Relaxed structures from a DFT study of these cases:
- a regular Si-Si bond with added Cl near the interface of SiO2 on Si0.75Ge0.25(001) strained to Si
- a regular Si-Si bond near the interface of SiO2 on Si0.75Ge0.25(001) strained to Si

They can include metastable forms and reference structures, such as a clean host or a free molecule. Learned potentials proposed many of the starting structures, and made any amorphous part.

A periodic cell (ClGe20H6O69Si113, net moment 1 μB), relaxed in r2SCAN:
209
Lattice="10.8886 0 0 0 10.8886 0 0.5327 0.1803 30.2467" pbc="T T T"
O 2.817 8.213 0.154
O 8.314 2.727 0.26
Si 4.388 4.094 0.633
Si 1.668 7.113 0.602
Si 3.939 9.332 0.63
Si 1.262 1.277 0.68
Si 9.14 9.083 0.745
Si 7.249 1.57 0.768
Si 7.438 7.382 0.765
Si 9.416 3.793 0.879
Si 2.814 5.42 1.837
Si 5.574 8.217 1.943
Si 2.815 0.055 1.952
Si 5.66 2.753 2.049
Si 8.29 5.535 1.984
Si 0.09 8.199 1.966
Si 8.298 10.85 2.078
Si 0.049 2.612 2.169
Si 4.193 6.788 3.247
Si 4.195 1.407 3.322
Si 1.493 4.086 3.305
Si 1.456 9.569 3.325
Si 6.964 4.156 3.388
Si 9.686 6.815 3.374
Si 6.848 9.571 3.395
Si 9.609 1.284 3.504
Si 2.857 8.189 4.631
Si 2.864 2.779 4.696
Ge 0.13 5.423 4.747
Ge 5.513 5.462 4.731
Si 8.287 8.209 4.695
Ge 5.498 0.035 4.776
Si 8.297 2.768 4.753
Ge 0.114 10.833 4.827
Ge 1.502 1.418 6.126
Si 4.172 4.101 6.141
Ge 1.52 6.858 6.109
Ge 6.925 6.863 6.114
Si 4.137 9.517 6.116
Ge 6.917 1.434 6.155
Si 9.642 4.076 6.153
Si 9.595 9.499 6.175
Si 10.996 2.748 7.528
Si 5.536 2.786 7.527
Si 2.853 5.474 7.519
Si 8.282 5.457 7.482
Si 5.527 8.214 7.497
Si 10.99 8.179 7.509
Si 2.828 10.897 7.498
Si 8.278 10.913 7.524
Si 4.165 1.406 8.832
Si 9.624 6.816 8.841
Si 9.622 1.402 8.891
Si 1.492 4.097 8.859
Si 6.931 4.127 8.87
Si 4.189 6.862 8.883
Si 1.46 9.55 8.859
Si 6.893 9.561 8.858
Si 2.862 2.765 10.227
Ge 10.973 5.432 10.222
Si 2.836 8.239 10.239
Si 8.275 8.193 10.178
Ge 5.501 10.937 10.225
Si 8.286 2.794 10.252
Ge 5.555 5.478 10.269
Ge 10.984 10.899 10.271
Ge 6.859 1.467 11.629
Si 4.185 4.099 11.648
Ge 1.473 6.834 11.606
Si 9.568 9.512 11.598
Ge 1.524 1.414 11.659
Si 9.648 4.099 11.674
Ge 6.96 6.881 11.67
Si 4.142 9.61 11.652
Si 8.196 10.892 12.905
Si 11.033 2.763 13.031
Si 2.844 5.46 12.991
Si 10.92 8.15 12.951
Si 5.537 8.293 12.969
Si 5.504 2.804 13.102
Si 8.329 5.476 13.054
Si 2.846 10.949 13.12
Si 9.59 1.314 14.195
Si 4.192 6.911 14.257
Si 1.384 9.477 14.278
Si 1.535 4.112 14.408
Si 6.961 4.142 14.409
Si 9.648 6.853 14.447
Si 6.851 9.648 14.367
Si 4.17 1.474 14.552
Si 8.371 2.686 15.632
Si 2.776 8.184 15.625
Si 10.866 10.796 15.566
Ge 5.693 5.728 15.658
Si 8.281 8.342 15.664
Ge 11.069 5.477 15.823
Ge 5.585 0.122 15.925
Si 3.014 3.026 15.953
O 1.017 0.977 16.253
Si 10.024 3.674 16.957
Si 3.916 9.65 16.999
Si 4.234 4.65 17.067
Si 1.831 6.628 17.109
Ge 6.812 7.268 17.122
Si 9.4 9.795 17.087
Si 7.342 1.276 17.185
Si 0.77 2.061 17.434
O 2.278 2.678 17.437
O 3.056 5.665 17.614
H 2.963 10.546 17.715
O 8.379 10.97 17.68
H 9.475 4.032 18.279
O 10.013 8.907 18.331
O 6.991 2.282 18.445
O 5.081 4.112 18.358
O 1.182 7.273 18.458
Si 5.293 8.574 18.491
O 11.207 1.227 18.75
Si 6.389 3.619 19.159
Si 10.706 7.712 19.192
O 7.47 4.869 19.287
O 5.804 9.942 19.277
O 9.799 6.334 19.364
O 4.753 7.543 19.653
Si 8.354 6.017 20.034
Cl 7.715 7.986 20.12
Si 11.006 1.328 20.35
O 5.927 3.19 20.642
O 11.086 8.287 20.656
O 9.431 1.323 20.766
O 0.803 2.712 20.786
Si 5.707 10.425 20.825
O 4.718 0.806 20.96
O 0.791 10.891 21.017
O 3.365 3.005 21.273
Si 4.782 7.627 21.278
O 7.151 10.929 21.314
Si 4.811 2.343 21.464
O 1.743 5.043 21.602
O 8.334 5.674 21.612
O 5.163 9.157 21.692
Si 11.006 9.559 21.655
Si 8.627 0.378 21.819
Si 1.878 3.42 21.755
O 3.277 7.283 21.764
O 5.809 6.55 21.939
O 9.45 9.883 21.968
Si 2.486 6.123 22.55
Si 7.121 5.941 22.679
O 5.288 2.369 23.01
O 0.839 9.204 23.05
O 8.551 1.119 23.246
O 1.521 2.887 23.236
O 6.836 4.501 23.323
O 3.592 5.272 23.38
O 1.459 6.746 23.623
O 7.584 6.983 23.826
H 1.802 3.364 24.025
Si 6.059 3.311 24.072
Si 0.694 8.055 24.176
O 10.042 7.67 24.417
Si 8.062 1.155 24.779
O 7.053 2.404 24.958
Si 3.832 5.059 24.953
Si 8.642 7.19 25.035
O 5.014 3.985 25.096
O 7.304 10.649 25.138
O 2.478 4.371 25.53
O 4.159 6.48 25.631
O 1.325 8.566 25.559
O 9.353 1.412 25.72
O 8.805 5.753 25.779
O 5.545 8.739 25.983
O 8.104 8.318 26.077
H 2.83 10.546 26.053
Si 6.976 9.481 26.215
O 0.752 2.65 26.444
Si 4.609 7.614 26.697
Si 2.162 9.395 26.669
Si 10.146 2.187 26.892
Si 2.003 3.578 26.86
O 9.35 3.556 27.268
Si 9.02 5.149 27.264
O 3.292 8.37 27.265
O 3.211 2.675 27.423
O 5.41 4.161 27.695
O 6.956 10.194 27.673
O 1.144 9.937 27.811
O 10.253 5.997 27.911
O 5.444 6.838 27.856
O 5.381 1.453 27.975
O 1.671 4.7 27.959
O 10.323 1.119 28.101
O 7.678 5.396 28.119
Si 4.606 2.849 28.216
Si 6.096 5.454 28.399
Si 6.164 0.245 28.726
Si 0.61 5.532 28.837
Si 11.025 10.719 28.807
O 9.922 9.684 29.399
O 1.402 6.768 29.504
O 5.108 10.207 29.532
H 7.69 7.348 29.574
O 7.229 0.953 29.703
O 4.364 3.156 29.796
H 2.295 2.364 29.887
O 10.896 4.52 29.924
O 5.821 5.346 29.998
O 0.918 0.318 30.133

A periodic cell (ClGe20H6O69Si113, charge +1), relaxed in r2SCAN:
209
Lattice="10.8886 0 0 0 10.8886 0 0.5327 0.1803 30.2467" pbc="T T T"
O 2.819 8.208 0.149
O 8.322 2.722 0.255
Si 4.39 4.099 0.633
Si 1.666 7.11 0.592
Si 3.938 9.329 0.621
Si 1.264 1.279 0.678
Si 9.14 9.086 0.737
Si 7.253 1.57 0.763
Si 7.442 7.38 0.755
Si 9.428 3.789 0.86
Si 2.814 5.421 1.835
Si 2.818 0.052 1.945
Si 5.578 8.214 1.934
Si 5.667 2.756 2.045
Si 8.301 5.532 1.969
Si 0.093 8.201 1.957
Si 8.3 10.849 2.075
Si 0.055 2.615 2.166
Si 4.2 6.786 3.24
Si 4.202 1.404 3.312
Si 1.499 4.084 3.303
Si 1.463 9.565 3.318
Si 6.978 4.154 3.379
Si 9.693 6.812 3.364
Si 6.852 9.565 3.389
Si 9.616 1.281 3.497
Si 2.864 8.185 4.624
Si 2.873 2.773 4.689
Si 8.306 2.764 4.746
Ge 0.135 5.421 4.741
Ge 5.524 5.458 4.721
Si 8.294 8.202 4.687
Ge 5.503 0.031 4.769
Ge 0.122 10.828 4.819
Ge 1.512 1.41 6.119
Ge 6.926 1.427 6.146
Si 4.185 4.094 6.132
Si 9.652 4.07 6.147
Ge 1.53 6.852 6.1
Ge 6.937 6.854 6.11
Si 4.145 9.511 6.109
Si 9.604 9.492 6.165
Si 11.007 2.74 7.521
Si 5.547 2.778 7.52
Si 8.293 5.447 7.481
Si 2.864 5.467 7.507
Si 5.536 8.207 7.487
Si 11.001 8.172 7.502
Si 2.837 10.889 7.495
Si 8.288 10.906 7.513
Si 4.176 1.399 8.826
Si 1.507 4.087 8.848
Si 9.641 6.808 8.836
Si 6.905 9.552 8.846
Si 9.633 1.391 8.882
Si 6.943 4.112 8.869
Si 4.199 6.854 8.872
Si 1.469 9.54 8.856
Si 2.873 2.757 10.221
Ge 10.993 5.42 10.216
Si 2.848 8.227 10.233
Si 8.285 8.185 10.165
Ge 5.513 10.925 10.216
Si 8.301 2.775 10.25
Ge 5.563 5.469 10.258
Ge 10.992 10.891 10.267
Ge 1.536 1.403 11.649
Ge 6.87 1.441 11.632
Si 4.2 4.091 11.641
Ge 1.494 6.823 11.607
Si 9.576 9.496 11.591
Si 4.155 9.6 11.643
Si 9.669 4.082 11.661
Ge 6.976 6.866 11.654
Si 10.929 8.139 12.941
Si 8.217 10.872 12.917
Si 11.049 2.75 13.026
Si 2.859 5.439 12.999
Si 8.347 5.461 13.029
Si 5.558 8.277 12.957
Si 5.517 2.795 13.091
Si 2.859 10.939 13.109
Si 9.605 1.308 14.195
Si 4.199 6.924 14.256
Si 1.386 9.474 14.261
Si 1.544 4.098 14.41
Si 7 4.118 14.385
Si 9.671 6.816 14.428
Si 6.837 9.634 14.381
Si 4.178 1.472 14.536
Si 8.392 2.674 15.639
Ge 5.71 5.678 15.649
Si 2.767 8.184 15.615
Si 10.885 10.799 15.561
Si 8.349 8.335 15.661
Ge 11.085 5.464 15.83
Ge 5.585 0.136 15.926
Si 3.024 3.011 15.946
O 1.029 0.983 16.248
Ge 6.588 7.497 16.911
Si 10.042 3.665 16.968
Si 3.832 9.73 16.959
Si 4.236 4.629 17.074
Si 1.847 6.623 17.107
Si 9.439 9.805 17.107
Si 7.355 1.264 17.189
Si 0.79 2.055 17.443
O 2.301 2.669 17.439
O 3.078 5.664 17.607
H 2.874 10.643 17.636
O 8.383 10.949 17.683
H 9.498 4.018 18.292
O 10.063 8.914 18.336
O 7 2.263 18.446
O 5.1 4.102 18.352
O 1.225 7.28 18.458
Si 5.144 8.682 18.502
O 0.336 1.214 18.75
Si 6.41 3.607 19.152
O 7.501 4.858 19.226
Si 10.752 7.713 19.199
O 9.837 6.337 19.343
O 5.755 9.999 19.269
O 4.676 7.604 19.631
Cl 7.624 7.921 19.788
Si 8.38 6.006 19.976
Si 11.024 1.331 20.355
O 5.958 3.203 20.638
O 11.121 8.278 20.662
O 9.447 1.33 20.76
O 0.824 2.72 20.768
Si 5.7 10.466 20.832
O 4.715 0.843 20.979
O 0.801 10.891 21.02
O 3.385 3.062 21.227
Si 4.757 7.659 21.269
O 7.16 10.946 21.276
Si 4.816 2.387 21.465
O 1.739 5.064 21.601
O 8.34 5.783 21.562
Si 1.895 3.441 21.739
O 5.166 9.182 21.676
Si 11.011 9.557 21.656
Si 8.637 0.371 21.8
O 3.265 7.308 21.771
O 5.822 6.593 21.875
O 9.438 9.857 21.901
Si 7.123 5.988 22.643
Si 2.48 6.139 22.56
O 5.274 2.425 23.011
O 0.82 9.218 23.061
O 8.571 1.082 23.237
O 1.564 2.881 23.212
O 6.864 4.523 23.235
O 3.601 5.296 23.373
O 1.452 6.759 23.629
O 7.569 7.009 23.809
H 1.859 3.334 24.01
Si 6.093 3.362 24.044
Si 0.68 8.063 24.189
O 10.027 7.674 24.406
Si 8.068 1.162 24.766
O 7.093 2.444 24.906
Si 3.85 5.083 24.949
Si 8.625 7.207 25.029
O 5.091 4.075 25.08
O 7.274 10.679 25.133
O 2.524 4.329 25.505
O 4.118 6.511 25.633
O 1.306 8.571 25.571
O 9.354 1.409 25.714
O 8.779 5.771 25.772
O 5.531 8.753 25.976
H 2.807 10.561 26.034
O 8.091 8.345 26.058
Si 6.959 9.502 26.207
O 0.747 2.659 26.424
Si 4.592 7.636 26.699
Si 2.149 9.415 26.669
Si 2.003 3.577 26.845
Si 10.142 2.197 26.882
O 9.34 3.567 27.245
Si 9.001 5.157 27.255
O 3.284 8.4 27.273
O 3.188 2.668 27.446
O 5.37 4.173 27.694
O 6.949 10.205 27.667
O 5.43 6.849 27.849
O 1.136 9.96 27.811
O 1.659 4.731 27.907
O 10.228 6.005 27.914
O 5.378 1.464 27.975
O 10.318 1.141 28.101
O 7.654 5.389 28.106
Si 4.59 2.851 28.225
Si 6.073 5.461 28.391
Si 6.158 0.253 28.723
Si 0.602 5.535 28.816
Si 11.015 10.739 28.807
O 9.914 9.699 29.395
O 1.395 6.762 29.5
O 5.104 10.21 29.528
H 7.694 7.342 29.565
O 7.225 0.953 29.705
O 4.365 3.152 29.809
H 2.299 2.367 29.888
O 10.91 4.499 29.898
O 5.81 5.355 29.993
O 0.906 0.329 30.137

A periodic cell (ClGe20H6O69Si113, charge +1), relaxed in r2SCAN:
209
Lattice="10.8886 0 0 0 10.8886 0 0.5327 0.1803 30.2467" pbc="T T T"
O 2.827 8.171 0.131
O 8.347 2.693 0.234
Si 4.433 4.114 0.64
Si 1.66 7.083 0.564
Si 3.937 9.302 0.61
Si 1.283 1.294 0.7
Si 7.473 7.365 0.727
Si 9.152 9.105 0.715
Si 7.262 1.563 0.757
Si 9.461 3.77 0.805
Si 2.828 5.405 1.824
Si 2.826 0.022 1.943
Si 8.346 5.513 1.938
Si 0.111 8.195 1.931
Si 5.6 8.188 1.909
Si 5.709 2.765 2.052
Si 8.309 10.838 2.076
Si 0.065 2.615 2.168
Si 4.233 6.755 3.229
Si 4.236 1.379 3.293
Si 1.534 4.057 3.303
Si 9.732 6.787 3.342
Si 1.494 9.527 3.318
Si 7.04 4.135 3.382
Si 6.879 9.525 3.381
Si 9.642 1.258 3.494
Si 2.905 8.147 4.623
Si 2.91 2.734 4.684
Ge 0.173 5.396 4.733
Ge 5.567 5.426 4.715
Si 8.332 8.161 4.678
Si 8.348 2.732 4.758
Ge 0.155 10.797 4.812
Ge 5.537 10.886 4.756
Ge 1.562 1.36 6.12
Ge 6.971 1.374 6.143
Si 4.237 4.044 6.126
Si 9.709 4.028 6.149
Ge 1.582 6.803 6.102
Ge 6.991 6.804 6.112
Si 4.197 9.466 6.107
Si 9.652 9.442 6.159
Si 0.174 2.691 7.523
Si 5.595 2.718 7.52
Si 2.917 5.409 7.508
Si 8.349 5.389 7.489
Si 0.164 8.119 7.5
Si 5.595 8.158 7.488
Si 2.891 10.834 7.497
Si 8.339 10.85 7.511
Si 4.237 1.332 8.836
Si 9.706 6.744 8.843
Si 9.695 1.326 8.88
Si 1.568 4.023 8.859
Si 7.008 4.032 8.871
Si 4.269 6.786 8.867
Si 1.535 9.47 8.856
Si 6.972 9.491 8.857
Si 2.934 2.684 10.232
Ge 11.058 5.355 10.234
Si 8.355 8.116 10.177
Si 2.922 8.154 10.231
Ge 5.581 10.859 10.231
Si 8.361 2.69 10.266
Ge 5.631 5.388 10.253
Ge 11.059 10.822 10.26
Si 4.279 4.004 11.646
Ge 1.597 6.733 11.617
Si 9.667 9.421 11.594
Si 4.234 9.513 11.649
Ge 1.603 1.316 11.659
Ge 6.954 1.346 11.673
Si 9.731 3.999 11.672
Ge 7.047 6.774 11.65
Si 11.047 8.072 12.933
Si 11.116 2.662 13.034
Si 2.966 5.35 13.022
Si 8.413 5.379 13.048
Si 5.623 8.165 12.954
Si 8.295 10.747 12.951
Si 5.587 2.715 13.118
Si 2.945 10.851 13.112
Si 9.678 1.213 14.21
Si 4.316 6.808 14.305
Si 1.512 9.376 14.288
Si 1.651 3.982 14.411
Si 7.051 4.059 14.429
Si 9.801 6.728 14.396
Si 6.96 9.425 14.388
Si 4.266 1.359 14.557
Si 8.439 2.594 15.64
Si 10.983 10.696 15.551
Si 2.856 8.035 15.663
Si 8.442 8.123 15.696
Ge 0.302 5.365 15.798
Ge 5.759 5.608 15.781
Ge 5.712 10.857 15.862
Si 3.096 2.891 15.987
O 1.07 0.876 16.318
Si 10.103 3.599 16.93
Si 3.977 9.609 16.92
Si 9.526 9.68 17.05
Si 7.412 1.122 17.128
Si 4.283 4.502 17.159
Si 1.892 6.498 17.168
Ge 7.365 6.687 17.272
H 2.983 10.585 17.444
Si 0.817 1.988 17.469
O 2.337 2.579 17.471
O 8.54 10.9 17.58
O 3.111 5.534 17.698
H 9.579 3.997 18.249
O 6.887 1.931 18.443
O 5.144 3.957 18.437
O 10.052 8.849 18.366
O 1.192 7.153 18.489
Cl 6.955 8.698 18.692
O 11.203 1.226 18.8
Si 4.856 9.001 18.934
Si 6.362 3.244 19.229
Si 10.706 7.614 19.203
O 9.71 6.311 19.275
O 7.612 4.29 19.432
Si 8.161 5.825 19.477
O 4.909 10.368 19.788
O 4.49 7.734 19.867
Si 10.876 1.251 20.383
O 9.273 1.164 20.689
O 5.797 2.78 20.657
O 11.036 8.165 20.681
O 0.604 2.624 20.951
O 7.804 6.37 20.965
O 0.664 10.799 21.003
O 3.215 2.995 21.249
Si 5.387 10.503 21.345
O 6.976 10.768 21.359
Si 4.487 7.665 21.508
Si 4.636 2.424 21.728
O 1.547 4.976 21.716
Si 10.902 9.46 21.652
Si 8.488 0.242 21.788
Si 1.737 3.353 21.839
O 2.973 7.288 21.882
O 9.321 9.743 21.909
O 4.552 0.826 21.954
O 5.508 6.562 22.076
O 4.971 9.113 22.066
Si 7.045 6.169 22.398
Si 2.26 6.069 22.675
O 7.132 4.632 22.91
O 0.779 9.167 23.031
O 8.475 1.033 23.187
O 5.084 2.985 23.157
O 1.529 2.801 23.338
O 3.439 5.285 23.444
O 7.638 7.107 23.573
O 1.233 6.676 23.75
Si 6.26 3.735 23.954
H 2.05 3.165 24.064
Si 0.619 8.093 24.231
O 9.954 7.851 24.489
Si 8.003 1.272 24.711
O 7.153 2.656 24.751
Si 8.524 7.301 24.927
O 5.484 4.716 24.985
Si 3.936 5.202 24.973
O 7.106 10.871 25.157
O 9.32 1.473 25.632
O 2.879 4.135 25.596
O 3.884 6.665 25.638
O 1.332 8.636 25.551
O 8.679 5.878 25.7
O 7.899 8.43 25.904
O 5.383 8.874 25.969
H 2.788 10.645 26.04
Si 6.824 9.612 26.158
O 0.757 2.701 26.35
Si 4.48 7.731 26.706
Si 2.114 9.506 26.671
Si 10.132 2.265 26.79
Si 2.033 3.561 26.852
O 9.33 3.645 27.109
Si 8.93 5.22 27.166
O 3.219 8.511 27.355
O 3.051 2.609 27.666
O 5.205 4.178 27.657
O 1.592 4.825 27.743
O 6.911 10.222 27.655
O 5.354 6.866 27.774
O 1.056 10.049 27.762
O 10.137 6.044 27.9
O 10.268 1.228 28.035
O 5.349 1.47 27.96
O 7.551 5.363 27.991
Si 4.532 2.828 28.275
Si 5.979 5.464 28.311
Si 6.132 0.264 28.722
Si 0.55 5.547 28.743
Si 10.967 10.84 28.772
O 9.89 9.789 29.389
O 1.361 6.737 29.482
H 7.732 7.298 29.54
O 5.086 10.211 29.524
O 7.2 0.96 29.703
O 10.913 4.447 29.798
O 4.449 3.105 29.868
O 5.773 5.371 29.925
H 2.38 2.434 30
O 0.894 0.44 30.073

A periodic cell (ClGe20H6O69Si113, net moment 1 μB), relaxed in r2SCAN:
209
Lattice="10.8886 0 0 0 10.8886 0 0.5327 0.1803 30.2467" pbc="T T T"
O 2.811 8.201 0.15
O 8.321 2.713 0.245
Si 4.405 4.114 0.638
Si 1.657 7.105 0.6
Si 3.93 9.322 0.634
Si 1.28 1.283 0.711
Si 7.248 1.568 0.766
Si 9.436 3.78 0.84
Si 7.45 7.381 0.762
Si 9.14 9.105 0.752
Si 2.813 5.417 1.844
Si 5.577 8.208 1.942
Si 2.822 0.043 1.972
Si 8.318 5.527 1.969
Si 0.094 8.206 1.969
Si 5.681 2.77 2.057
Si 8.29 10.853 2.097
Si 0.042 2.609 2.177
Si 4.211 1.407 3.325
Si 1.499 4.074 3.313
Si 4.201 6.78 3.258
Si 1.467 9.558 3.345
Si 6.996 4.155 3.399
Si 9.697 6.81 3.375
Si 6.849 9.555 3.406
Si 9.609 1.283 3.521
Si 2.872 2.765 4.705
Ge 5.53 5.453 4.743
Si 2.867 8.175 4.65
Si 8.294 8.192 4.704
Si 8.306 2.761 4.779
Ge 0.136 5.412 4.756
Ge 0.122 10.826 4.841
Ge 5.503 10.912 4.787
Ge 1.531 6.838 6.126
Ge 6.944 6.848 6.145
Si 4.149 9.501 6.138
Ge 1.519 1.403 6.151
Ge 6.924 1.414 6.174
Si 4.184 4.083 6.151
Si 9.656 4.064 6.177
Si 9.604 9.482 6.186
Si 5.537 2.761 7.544
Si 2.862 5.446 7.535
Si 8.299 5.433 7.519
Si 5.538 8.198 7.526
Si 10.995 8.158 7.524
Si 2.842 10.874 7.527
Si 8.286 10.886 7.54
Si 11.005 2.73 7.552
Si 4.181 1.38 8.868
Si 9.626 1.377 8.906
Si 1.503 4.072 8.887
Si 6.943 4.083 8.89
Si 4.196 6.833 8.901
Si 9.643 6.8 8.878
Si 1.472 9.517 8.876
Si 6.914 9.537 8.893
Si 8.29 8.167 10.216
Si 2.865 2.734 10.253
Si 8.285 2.745 10.278
Ge 5.561 5.435 10.276
Ge 10.995 5.408 10.261
Si 2.841 8.205 10.254
Ge 5.524 10.914 10.268
Ge 10.977 10.858 10.278
Si 9.588 9.479 11.644
Ge 1.514 1.37 11.666
Ge 6.89 1.418 11.715
Si 4.202 4.056 11.667
Si 9.636 4.067 11.682
Ge 1.512 6.801 11.661
Ge 6.963 6.833 11.685
Si 4.148 9.571 11.665
Si 11.019 2.734 13.019
Si 2.91 5.423 13.031
Si 10.927 8.116 12.989
Si 5.535 8.241 12.976
Si 8.234 10.817 12.998
Si 5.494 2.778 13.143
Si 8.315 5.421 13.078
Si 2.845 10.899 13.115
Si 9.599 1.323 14.251
Si 4.261 6.87 14.344
Si 1.419 9.431 14.305
Si 1.539 4.071 14.364
Si 6.86 9.519 14.417
Si 6.931 4.129 14.472
Si 9.627 6.815 14.458
Si 4.139 1.421 14.552
Si 10.76 10.649 15.512
Si 8.294 2.634 15.67
Si 2.782 8.114 15.67
Ge 11.079 5.437 15.762
Ge 5.739 5.718 15.825
Si 8.233 8.183 15.78
Si 2.981 2.999 15.907
Ge 5.547 10.92 15.89
O 0.994 0.779 16.422
H 1.673 0.247 16.935
Si 9.962 3.693 16.885
Si 4.188 4.59 17.077
Si 1.794 6.552 17.118
Si 4.076 9.439 17.053
Si 9.343 9.702 17.087
Si 7.261 1.14 17.158
O 2.198 2.639 17.384
Si 0.661 2.131 17.453
Ge 6.984 7.083 17.491
O 8.327 10.877 17.649
O 3.002 5.581 17.657
O 5.009 3.957 18.334
H 9.616 4.018 18.282
O 1.085 7.198 18.431
O 9.959 8.934 18.401
Cl 2.774 10.467 18.398
O 6.776 1.978 18.471
Si 5.435 8.47 18.626
O 11.067 1.347 18.773
Si 6.294 3.381 19.121
O 7.545 4.422 19.189
O 9.597 6.384 19.228
Si 10.617 7.656 19.169
Si 8.017 5.975 19.398
O 5.933 9.816 19.454
O 4.792 7.476 19.768
Si 10.834 1.292 20.374
O 5.789 3.109 20.613
O 11.034 8.156 20.647
O 9.252 1.215 20.745
O 0.607 2.635 20.937
Si 5.605 10.395 20.944
O 0.633 10.812 20.92
O 4.618 0.78 21.002
O 7.722 6.312 20.972
O 3.205 2.947 21.26
Si 4.555 7.647 21.37
Si 4.671 2.331 21.474
O 1.558 4.976 21.643
Si 10.899 9.465 21.586
O 6.99 10.887 21.591
O 3.025 7.253 21.695
Si 1.741 3.359 21.825
O 4.895 9.186 21.763
O 9.315 9.719 21.833
Si 8.543 0.254 21.856
O 5.509 6.672 22.226
Si 7.005 6.1 22.419
Si 2.304 6.087 22.552
O 6.969 4.538 22.867
O 5.178 2.517 23.003
O 0.758 9.209 22.985
O 8.713 0.946 23.296
O 1.481 2.843 23.328
O 3.44 5.258 23.352
O 1.316 6.737 23.643
O 7.713 6.956 23.596
Si 6.178 3.492 23.834
H 1.939 3.248 24.073
Si 0.647 8.111 24.167
O 10.003 7.798 24.486
Si 8.067 1.204 24.748
O 7.18 2.556 24.684
O 5.315 4.366 24.889
Si 3.896 5.125 24.888
Si 8.58 7.23 24.937
O 7.163 10.799 25.161
O 2.726 4.208 25.545
O 1.364 8.67 25.481
O 4.023 6.58 25.563
O 8.746 5.825 25.739
O 9.3 1.445 25.763
O 7.927 8.359 25.907
O 5.412 8.836 25.96
H 2.836 10.626 26.112
Si 6.86 9.554 26.165
O 0.743 2.695 26.399
Si 4.514 7.668 26.661
Si 2.132 9.464 26.663
Si 10.138 2.246 26.884
Si 2.02 3.573 26.856
O 9.342 3.624 27.22
Si 8.965 5.206 27.223
O 3.215 8.407 27.287
O 3.109 2.627 27.576
O 5.279 4.165 27.649
O 6.915 10.183 27.662
O 1.619 4.797 27.82
O 5.372 6.844 27.77
O 1.062 9.976 27.764
O 10.175 6.045 27.929
O 5.368 1.458 27.965
O 7.588 5.389 28.039
O 10.328 1.206 28.117
Si 4.563 2.83 28.251
Si 6.008 5.458 28.33
Si 6.145 0.245 28.725
Si 0.571 5.548 28.793
Si 11.008 10.782 28.804
O 9.905 9.76 29.418
O 1.373 6.752 29.511
O 5.087 10.213 29.537
H 7.702 7.329 29.572
O 7.214 0.949 29.703
O 4.417 3.126 29.838
O 10.907 4.47 29.851
O 5.765 5.369 29.936
H 2.338 2.417 29.977
O 0.966 0.351 30.097
